{"formula": "C13H19N5O3", "sg": "P-1, triclinic", "xc": "r2SCAN+rVV10", "valence-band separation Ev1 − Ev2 [eV]": 0.00}
{"formula": "Li2Ba2UO6", "sg": "R-3m, rhombohedral", "xc": "r²SCAN", "valence-band separation Ev1 − Ev2 [eV]": 0.00}
{"formula": "C16H14N2O4", "sg": "P-1, triclinic", "xc": "r2SCAN+rVV10", "valence-band separation Ev1 − Ev2 [eV]": 0.16}
{"formula": "C9H6O2", "sg": "P-1, triclinic", "xc": "r2SCAN+rVV10", "valence-band separation Ev1 − Ev2 [eV]": 0.07}